Simulation summary

r2SCAN predicts that a Ga dangling bond (backed by three As) with added OH near the interface of Al2O3 on In0.5Ga0.5As(110) (0.8 Å into the In0.5Ga0.5As from interface 2, lower (110) face of In0.5Ga0.5As against Al2O3) (remark: one site in one model; the passivant also bonds to other atoms; this method missed its lab check) has a relaxed O-H bond length, charge 0 of 0.992 Å, an O-H stretch harmonic vibrational frequency in the 0 charge state of 3217 cm^-1, an O-H stretch wavenumber with anharmonic correction, charge 0 of 2887 cm^-1, a harmonic O-D stretch wavenumber at charge state 0 of 2342 cm^-1 and an anharmonic O-deuterium stretching vibrational frequency in the 0 charge state of 2170 cm^-1.
r2SCAN gives an O vacancy with added H near the interface of amorphous HfO2 on amorphous InGaZnO4 (1.9 Å into the amorphous HfO2 from interface 1) (remark: one site in one model; the passivant doesn't stay bonded at the defect; this method missed its lab check) a relaxed O-H bond length, charge +3 of 1.007 Å, an O-H stretch harmonic vibrational frequency in the +3 charge state of 2807 cm^-1, an O-H stretch wavenumber with anharmonic correction, charge +3 of 2301 cm^-1, a harmonic O-D stretch wavenumber at charge state +3 of 2044 cm^-1 and an anharmonic O-deuterium stretching vibrational frequency in the +3 charge state of 1778 cm^-1.
r2SCAN gives Al_Ga with added H near the a-HfO2/a-InGa3Zn2O8 interface (at a depth of 1.1 Å in amorphous InGa3Zn2O8 from interface 1) (remark: one site in one model; this method missed its lab check) a relaxed O-H bond length, charge +1 of 0.977 Å, an O-H stretch harmonic vibrational frequency in the +1 charge state of 3432 cm^-1, an O-H stretch wavenumber with anharmonic correction, charge +1 of 3143 cm^-1, a harmonic O-D stretch wavenumber at charge state +1 of 2498 cm^-1 and an anharmonic O-deuterium stretching vibrational frequency in the +1 charge state of 2346 cm^-1.
r2SCAN predicts that missing O atom with H added, near the boundary of amorphous HfO2 on amorphous In3GaZn2O8 (at a depth of 0.8 Å in amorphous HfO2 from interface 1) (remark: one site in one model; the passivant doesn't stay bonded at the defect; the defect moves or rebonds away from this site; this method missed its lab check) has a relaxed O-H bond length, charge +3 of 0.982 Å, an O-H stretch harmonic vibrational frequency in the +3 charge state of 3443 cm^-1, an O-H stretch wavenumber with anharmonic correction, charge +3 of 3200 cm^-1, a harmonic O-D stretch wavenumber at charge state +3 of 2507 cm^-1 and an anharmonic O-deuterium stretching vibrational frequency in the +3 charge state of 2379 cm^-1.
r2SCAN predicts that an O vacancy with added H near the interface of amorphous HfO2 on amorphous InGaZn4O7 (6.7 Å into the amorphous InGaZn4O7 from interface 1) (remark: one site in one model; the passivant doesn't stay bonded at the defect; its depth differs with its charge; this method missed its lab check) has a relaxed O-H bond length, charge +3 of 0.978 Å, an O-H stretch harmonic vibrational frequency in the +3 charge state of 3514 cm^-1, an O-H stretch wavenumber with anharmonic correction, charge +3 of 3288 cm^-1, a harmonic O-D stretch wavenumber at charge state +3 of 2558 cm^-1 and an anharmonic O-deuterium stretching vibrational frequency in the +3 charge state of 2439 cm^-1.
r2SCAN predicts that an O vacancy with added 2 H near the interface of amorphous Al2O3 on amorphous InGaZn4O7 (0.7 Å into the amorphous Al2O3 from interface 1) (remark: one site in one model; the passivant doesn't stay bonded at the defect; this method missed its lab check) has a relaxed O-H bond length, charge +4 of 0.979 Å, an O-H stretch harmonic vibrational frequency in the +4 charge state of 3504 cm^-1, an O-H stretch wavenumber with anharmonic correction, charge +4 of 3282 cm^-1, a harmonic O-D stretch wavenumber at charge state +4 of 2551 cm^-1 and an anharmonic O-deuterium stretching vibrational frequency in the +4 charge state of 2433 cm^-1.
r2SCAN gives an O monovacancy with additional H and F near the interface of amorphous InGaZnO4 capped with amorphous SiO2 (model 2) (at a depth of 0.4 Å in amorphous SiO2 from interface 1) (remark: one site in one model; its depth differs with its charge; this method missed its lab check) a relaxed O-H bond length, charge +2 of 1.022 Å, an O-H stretch harmonic vibrational frequency in the +2 charge state of 2647 cm^-1, a harmonic O-D stretch wavenumber at charge state +2 of 1927 cm^-1 and an anharmonic O-deuterium stretching vibrational frequency in the +2 charge state of 1623 cm^-1.
r2SCAN gives an O vacancy with added 2 H near the interface of amorphous Al2O3 on amorphous In3GaZn2O8 (0.4 Å into the amorphous In3GaZn2O8 from interface 1) (remark: one site in one model; the passivant doesn't stay bonded at the defect; this method missed its lab check) a relaxed O-H bond length, charge +4 of 0.972 Å, an O-H stretch harmonic vibrational frequency in the +4 charge state of 3585 cm^-1, an O-H stretch wavenumber with anharmonic correction, charge +4 of 3359 cm^-1, a harmonic O-D stretch wavenumber at charge state +4 of 2610 cm^-1 and an anharmonic O-deuterium stretching vibrational frequency in the +4 charge state of 2491 cm^-1.
r2SCAN predicts that O vacancy decorated with 2 H atoms near the amorphous Al2O3/amorphous InGaZnO4 interface (at a depth of 2.4 Å in amorphous InGaZnO4 from interface 1) (remark: one site in one model; the passivant doesn't stay bonded at the defect; this method missed its lab check) has a relaxed O-H bond length, charge +4 of 0.998 Å, an O-H stretch harmonic vibrational frequency in the +4 charge state of 3103 cm^-1, an O-H stretch wavenumber with anharmonic correction, charge +4 of 2730 cm^-1, a harmonic O-D stretch wavenumber at charge state +4 of 2259 cm^-1 and an anharmonic O-deuterium stretching vibrational frequency in the +4 charge state of 2066 cm^-1.
r2SCAN gives a near-interfacial (V_O + 2 H) defect in the a-Al2O3/bixbyite In2O3(001) heterostructure (at a depth of 1.9 Å in amorphous Al2O3 from interface 1) (remark: one site in one model; the passivant doesn't stay bonded at the defect; this method missed its lab check) a relaxed O-H bond length, charge +4 of 1.005 Å, an O-H stretch harmonic vibrational frequency in the +4 charge state of 2928 cm^-1, an O-H stretch wavenumber with anharmonic correction, charge +4 of 2479 cm^-1, a harmonic O-D stretch wavenumber at charge state +4 of 2131 cm^-1 and an anharmonic O-deuterium stretching vibrational frequency in the +4 charge state of 1902 cm^-1.
r2SCAN+rVV10 predicts that an O dangling bond (backed by two Hf) with added H near the interface of amorphous HfO2 on monolayer WS2 (1.2 Å into the amorphous HfO2 from interface 1) (remark: one site in one model; this method missed its lab check) has a relaxed O-H bond length, charge 0 of 0.964 Å, an O-H stretch harmonic vibrational frequency in the 0 charge state of 3713 cm^-1, an O-H stretch wavenumber with anharmonic correction, charge 0 of 3494 cm^-1, a harmonic O-D stretch wavenumber at charge state 0 of 2703 cm^-1 and an anharmonic O-deuterium stretching vibrational frequency in the 0 charge state of 2587 cm^-1.
r2SCAN gives Mg_Ga with added H near the a-Al2O3/a-InGa3Zn2O8 interface (at a depth of 2.3 Å in amorphous InGa3Zn2O8 from interface 1) (remark: one site in one model; this method missed its lab check) a relaxed O-H bond length, charge 0 of 0.973 Å, an O-H stretch harmonic vibrational frequency in the 0 charge state of 3594 cm^-1, an O-H stretch wavenumber with anharmonic correction, charge 0 of 3386 cm^-1, a harmonic O-D stretch wavenumber at charge state 0 of 2617 cm^-1 and an anharmonic O-deuterium stretching vibrational frequency in the 0 charge state of 2506 cm^-1.
r2SCAN gives a Si dangling bond (backed by two O and one Ge) with added OH near the interface of SiO2 on Ge(001) (at a depth of 1.1 Å in amorphous SiO2 from interface 2) (remark: one site in one model; this method missed its lab check) a relaxed O-H bond length, charge 0 of 0.969 Å, an O-H stretch harmonic vibrational frequency in the 0 charge state of 3632 cm^-1, an O-H stretch wavenumber with anharmonic correction, charge 0 of 3402 cm^-1, a harmonic O-D stretch wavenumber at charge state 0 of 2644 cm^-1 and an anharmonic O-deuterium stretching vibrational frequency in the 0 charge state of 2523 cm^-1.
r2SCAN gives missing O atom with H added, near the boundary of amorphous HfO2 on amorphous In2O3 (at a depth of 5.4 Å in amorphous HfO2 from interface 1) (remark: one site in one model; the passivant doesn't stay bonded at the defect; this method missed its lab check) a relaxed O-H bond length, charge +3 of 0.974 Å, an O-H stretch harmonic vibrational frequency in the +3 charge state of 3599 cm^-1, an O-H stretch wavenumber with anharmonic correction, charge +3 of 3411 cm^-1, a harmonic O-D stretch wavenumber at charge state +3 of 2620 cm^-1 and an anharmonic O-deuterium stretching vibrational frequency in the +3 charge state of 2520 cm^-1.
r2SCAN gives an O dangling bond (backed by one Si) with added OH near the interface of SiO2 on Si(001) (at a depth of 4.0 Å in amorphous SiO2 from interface 1) (remark: one site in one model; this method missed its lab check) a relaxed O-H bond length, charge 0 of 0.973 Å, an O-H stretch harmonic vibrational frequency in the 0 charge state of 3647 cm^-1, an O-H stretch wavenumber with anharmonic correction, charge 0 of 3465 cm^-1, a harmonic O-D stretch wavenumber at charge state 0 of 2655 cm^-1 and an anharmonic O-deuterium stretching vibrational frequency in the 0 charge state of 2558 cm^-1.
ωB97X-D3(BJ) predicts that gaseous Hdmae (name: 2-dimethylaminoethanol) has a bond distance d(O–H) of 0.971 Å.